DFT results

Crystal; Case; Theory; Remark; Result
gaseous IrH(CO)4; N2 bath gas at 100 Pa, reactant at 10 Pa; unimolecular rate theory on CCSD(T)//PBE0-D3(BJ); the same calculation in ωB97M-V missed its lab check on main-group rates; "decadic logarithm of the maximum total rate coefficient for single-step unimolecular decomposition in s⁻¹ at 100 °C 2.9; decadic logarithm of the maximum total rate coefficient for single-step unimolecular decomposition in s⁻¹ at 200 °C 4.7; decadic logarithm of the maximum total rate coefficient for single-step unimolecular decomposition in s⁻¹ at 300 °C 5.6; decadic logarithm of the maximum total rate coefficient for single-step unimolecular decomposition in s⁻¹ at 400 °C 6.1"
gaseous NH3; 10 Pa in 100 Pa of N2; unimolecular rate theory on PBE0-D3(BJ); the same calculation in ωB97M-V missed its lab check on main-group rates; "decadic logarithm of the maximum total rate coefficient for single-step unimolecular decomposition in s⁻¹ at 100 °C -49.6; decadic logarithm of the maximum total rate coefficient for single-step unimolecular decomposition in s⁻¹ at 200 °C -36.8; decadic logarithm of the maximum total rate coefficient for single-step unimolecular decomposition in s⁻¹ at 300 °C -28.5; decadic logarithm of the maximum total rate coefficient for single-step unimolecular decomposition in s⁻¹ at 400 °C -22.7"
gaseous CH3NHCN; N2 bath gas at 100 Pa, reactant at 10 Pa; unimolecular rate theory on ωB97M-V//PBE0-D3(BJ); "this method missed its lab check on main-group rates; faster routes may be missing"; "decadic logarithm of the maximum total rate coefficient for single-step unimolecular decomposition in s⁻¹ at 100 °C -27.0; decadic logarithm of the maximum total rate coefficient for single-step unimolecular decomposition in s⁻¹ at 200 °C -17.8; decadic logarithm of the maximum total rate coefficient for single-step unimolecular decomposition in s⁻¹ at 300 °C -11.9; decadic logarithm of the maximum total rate coefficient for single-step unimolecular decomposition in s⁻¹ at 400 °C -7.9; minimum possible temperature for the overall single-step unimolecular decomposition rate to reach 0.01 s⁻¹ 650 °C"
gaseous CH3CH2CH2CH3; 10 Pa in 100 Pa of N2; unimolecular rate theory on CCSD(T)//PBE0-D3(BJ); "the same calculation in ωB97M-V missed its lab check on main-group rates; faster routes may be missing"; "decadic logarithm of the maximum total rate coefficient for single-step unimolecular decomposition in s⁻¹ at 100 °C -30.4; decadic logarithm of the maximum total rate coefficient for single-step unimolecular decomposition in s⁻¹ at 200 °C -19.6; decadic logarithm of the maximum total rate coefficient for single-step unimolecular decomposition in s⁻¹ at 300 °C -12.6; decadic logarithm of the maximum total rate coefficient for single-step unimolecular decomposition in s⁻¹ at 400 °C -7.6; minimum possible temperature for the overall single-step unimolecular decomposition rate to reach 0.01 s⁻¹ 575 °C"
gaseous MoO2Cl2; N2 bath gas at 100 Pa, reactant at 10 Pa; unimolecular rate theory on ωB97M-V//PBE0-D3(BJ); this method missed its lab check on main-group rates; "decadic logarithm of the maximum total rate coefficient for single-step unimolecular decomposition in s⁻¹ at 100 °C -39.3; decadic logarithm of the maximum total rate coefficient for single-step unimolecular decomposition in s⁻¹ at 200 °C -27.8; decadic logarithm of the maximum total rate coefficient for single-step unimolecular decomposition in s⁻¹ at 300 °C -20.4; decadic logarithm of the maximum total rate coefficient for single-step unimolecular decomposition in s⁻¹ at 400 °C -15.4"
gaseous SiCl3F; N2 bath gas at 100 Pa, reactant at 10 Pa; unimolecular rate theory on PBE0-D3(BJ); the same calculation in ωB97M-V missed its lab check on main-group rates; "decadic logarithm of the maximum total rate coefficient for single-step unimolecular decomposition in s⁻¹ at 100 °C -46.5; decadic logarithm of the maximum total rate coefficient for single-step unimolecular decomposition in s⁻¹ at 200 °C -33.3; decadic logarithm of the maximum total rate coefficient for single-step unimolecular decomposition in s⁻¹ at 300 °C -24.9; decadic logarithm of the maximum total rate coefficient for single-step unimolecular decomposition in s⁻¹ at 400 °C -19.1"
gaseous AlBr; N2 bath gas at 100 Pa, reactant at 10 Pa; unimolecular rate theory on ωB97M(2)//PBE0-D3(BJ); the same calculation in ωB97M-V missed its lab check on main-group rates; "decadic logarithm of the maximum total rate coefficient for single-step unimolecular decomposition in s⁻¹ at 100 °C -54.5; decadic logarithm of the maximum total rate coefficient for single-step unimolecular decomposition in s⁻¹ at 200 °C -41.5; decadic logarithm of the maximum total rate coefficient for single-step unimolecular decomposition in s⁻¹ at 300 °C -33.1; decadic logarithm of the maximum total rate coefficient for single-step unimolecular decomposition in s⁻¹ at 400 °C -27.2"
gaseous CH3CH2CH2CH2CH3; N2 bath gas at 100 Pa, reactant at 10 Pa; unimolecular rate theory on r2SCAN-D4//PBE0-D3(BJ); "the same calculation in ωB97M-V missed its lab check on main-group rates; faster routes may be missing"; "decadic logarithm of the maximum total rate coefficient for single-step unimolecular decomposition in s⁻¹ at 100 °C -24.8; decadic logarithm of the maximum total rate coefficient for single-step unimolecular decomposition in s⁻¹ at 200 °C -15.1; decadic logarithm of the maximum total rate coefficient for single-step unimolecular decomposition in s⁻¹ at 300 °C -8.8; decadic logarithm of the maximum total rate coefficient for single-step unimolecular decomposition in s⁻¹ at 400 °C -4.3; minimum possible temperature for the overall single-step unimolecular decomposition rate to reach 0.01 s⁻¹ 470 °C"
gaseous Ir(acac)(cod); 10 Pa in 100 Pa of N2, acac: acetylacetonate, cod: 1,5-cyclooctadiene; unimolecular rate theory on CCSD(T)//PBE0-D3(BJ); "the same calculation in ωB97M-V missed its lab check on main-group rates; faster routes may be missing"; "decadic logarithm of the maximum total rate coefficient for single-step unimolecular decomposition in s⁻¹ at 100 °C -22.8; decadic logarithm of the maximum total rate coefficient for single-step unimolecular decomposition in s⁻¹ at 200 °C -13.4; decadic logarithm of the maximum total rate coefficient for single-step unimolecular decomposition in s⁻¹ at 300 °C -7.2; decadic logarithm of the maximum total rate coefficient for single-step unimolecular decomposition in s⁻¹ at 400 °C -2.9; minimum possible temperature for the overall single-step unimolecular decomposition rate to reach 0.01 s⁻¹ 425 °C"
gaseous CH3CH2C(O)CHCHCCH; N2 bath gas at 100 Pa, reactant at 10 Pa; unimolecular rate theory on ωB97M(2)//PBE0-D3(BJ); "the same calculation in ωB97M-V missed its lab check on main-group rates; faster routes may be missing"; "decadic logarithm of the maximum total rate coefficient for single-step unimolecular decomposition in s⁻¹ at 100 °C -24.9; decadic logarithm of the maximum total rate coefficient for single-step unimolecular decomposition in s⁻¹ at 200 °C -15.3; decadic logarithm of the maximum total rate coefficient for single-step unimolecular decomposition in s⁻¹ at 300 °C -9.0; decadic logarithm of the maximum total rate coefficient for single-step unimolecular decomposition in s⁻¹ at 400 °C -4.5; minimum possible temperature for the overall single-step unimolecular decomposition rate to reach 0.01 s⁻¹ 475 °C"
gaseous F2; N2 bath gas at 100 Pa, reactant at 10 Pa; unimolecular rate theory on ωB97M-V//PBE0-D3(BJ); this method missed its lab check on main-group rates; "decadic logarithm of the maximum total rate coefficient for single-step unimolecular decomposition in s⁻¹ at 100 °C -13.4; decadic logarithm of the maximum total rate coefficient for single-step unimolecular decomposition in s⁻¹ at 200 °C -9.1; decadic logarithm of the maximum total rate coefficient for single-step unimolecular decomposition in s⁻¹ at 300 °C -6.4; decadic logarithm of the maximum total rate coefficient for single-step unimolecular decomposition in s⁻¹ at 400 °C -4.4; minimum possible temperature for the overall single-step unimolecular decomposition rate to reach 0.01 s⁻¹ 590 °C"
gaseous RhF5; N2 bath gas at 100 Pa, reactant at 10 Pa; unimolecular rate theory on r2SCAN-D4//PBE0-D3(BJ); the same calculation in ωB97M-V missed its lab check on main-group rates; "decadic logarithm of the maximum total rate coefficient for single-step unimolecular decomposition in s⁻¹ at 100 °C -9.2; decadic logarithm of the maximum total rate coefficient for single-step unimolecular decomposition in s⁻¹ at 200 °C -4.3; decadic logarithm of the maximum total rate coefficient for single-step unimolecular decomposition in s⁻¹ at 300 °C -1.3; decadic logarithm of the maximum total rate coefficient for single-step unimolecular decomposition in s⁻¹ at 400 °C 0.7; minimum possible temperature for the overall single-step unimolecular decomposition rate to reach 0.01 s⁻¹ 275 °C"
gaseous CH3N(CH3)CHCH2; N2 bath gas at 100 Pa, reactant at 10 Pa; unimolecular rate theory on ωB97M(2)//PBE0-D3(BJ); "the same calculation in ωB97M-V missed its lab check on main-group rates; faster routes may be missing"; "decadic logarithm of the maximum total rate coefficient for single-step unimolecular decomposition in s⁻¹ at 100 °C -22.6; decadic logarithm of the maximum total rate coefficient for single-step unimolecular decomposition in s⁻¹ at 200 °C -13.9; decadic logarithm of the maximum total rate coefficient for single-step unimolecular decomposition in s⁻¹ at 300 °C -8.2; decadic logarithm of the maximum total rate coefficient for single-step unimolecular decomposition in s⁻¹ at 400 °C -4.2; minimum possible temperature for the overall single-step unimolecular decomposition rate to reach 0.01 s⁻¹ 470 °C"
gaseous SiClF3; N2 bath gas at 100 Pa, reactant at 10 Pa; unimolecular rate theory on r2SCAN-D4//PBE0-D3(BJ); the same calculation in ωB97M-V missed its lab check on main-group rates; "decadic logarithm of the maximum total rate coefficient for single-step unimolecular decomposition in s⁻¹ at 100 °C -50.2; decadic logarithm of the maximum total rate coefficient for single-step unimolecular decomposition in s⁻¹ at 200 °C -36.3; decadic logarithm of the maximum total rate coefficient for single-step unimolecular decomposition in s⁻¹ at 300 °C -27.3; decadic logarithm of the maximum total rate coefficient for single-step unimolecular decomposition in s⁻¹ at 400 °C -21.1"
gaseous SiCl2I2; N2 bath gas at 100 Pa, reactant at 10 Pa; unimolecular rate theory on PBE0-D3(BJ); the same calculation in ωB97M-V missed its lab check on main-group rates; "decadic logarithm of the maximum total rate coefficient for single-step unimolecular decomposition in s⁻¹ at 100 °C -23.0; decadic logarithm of the maximum total rate coefficient for single-step unimolecular decomposition in s⁻¹ at 200 °C -15.1; decadic logarithm of the maximum total rate coefficient for single-step unimolecular decomposition in s⁻¹ at 300 °C -10.2; decadic logarithm of the maximum total rate coefficient for single-step unimolecular decomposition in s⁻¹ at 400 °C -6.8; minimum possible temperature for the overall single-step unimolecular decomposition rate to reach 0.01 s⁻¹ 635 °C"
gaseous Ru(CH2CHCHCH2)(CO)3; N2 bath gas at 100 Pa, reactant at 10 Pa; unimolecular rate theory on CCSD(T)//PBE0-D3(BJ); the same calculation in ωB97M-V missed its lab check on main-group rates; "decadic logarithm of the maximum total rate coefficient for single-step unimolecular decomposition in s⁻¹ at 100 °C -4.4; decadic logarithm of the maximum total rate coefficient for single-step unimolecular decomposition in s⁻¹ at 200 °C 0.4; decadic logarithm of the maximum total rate coefficient for single-step unimolecular decomposition in s⁻¹ at 300 °C 3.5; decadic logarithm of the maximum total rate coefficient for single-step unimolecular decomposition in s⁻¹ at 400 °C 5.2; minimum possible temperature for the overall single-step unimolecular decomposition rate to reach 0.01 s⁻¹ 145 °C"
gaseous WOI4; N2 bath gas at 100 Pa, reactant at 10 Pa; unimolecular rate theory on r2SCAN-D4//PBE0-D3(BJ); the same calculation in ωB97M-V missed its lab check on main-group rates; "decadic logarithm of the maximum total rate coefficient for single-step unimolecular decomposition in s⁻¹ at 100 °C -2.1; decadic logarithm of the maximum total rate coefficient for single-step unimolecular decomposition in s⁻¹ at 200 °C 0.9; decadic logarithm of the maximum total rate coefficient for single-step unimolecular decomposition in s⁻¹ at 300 °C 2.7; decadic logarithm of the maximum total rate coefficient for single-step unimolecular decomposition in s⁻¹ at 400 °C 3.8; minimum possible temperature for the overall single-step unimolecular decomposition rate to reach 0.01 s⁻¹ 105 °C"
gaseous Al(iPr-amd)I2; 10 Pa in 100 Pa of N2, iPr-amd: N,N'-diisopropylacetamidinate; unimolecular rate theory on r2SCAN-D4//PBE0-D3(BJ); the same calculation in ωB97M-V missed its lab check on main-group rates; "decadic logarithm of the maximum total rate coefficient for single-step unimolecular decomposition in s⁻¹ at 100 °C -19.5; decadic logarithm of the maximum total rate coefficient for single-step unimolecular decomposition in s⁻¹ at 200 °C -11.5; decadic logarithm of the maximum total rate coefficient for single-step unimolecular decomposition in s⁻¹ at 300 °C -6.0; decadic logarithm of the maximum total rate coefficient for single-step unimolecular decomposition in s⁻¹ at 400 °C -2.1; minimum possible temperature for the overall single-step unimolecular decomposition rate to reach 0.01 s⁻¹ 400 °C"
gaseous ZrF4; 10 Pa in 100 Pa of N2; unimolecular rate theory on ωB97M-V//PBE0-D3(BJ); "this method missed its lab check on main-group rates; faster routes may be missing"; "decadic logarithm of the maximum total rate coefficient for single-step unimolecular decomposition in s⁻¹ at 100 °C -74.7; decadic logarithm of the maximum total rate coefficient for single-step unimolecular decomposition in s⁻¹ at 200 °C -54.4; decadic logarithm of the maximum total rate coefficient for single-step unimolecular decomposition in s⁻¹ at 300 °C -41.9; decadic logarithm of the maximum total rate coefficient for single-step unimolecular decomposition in s⁻¹ at 400 °C -33.3"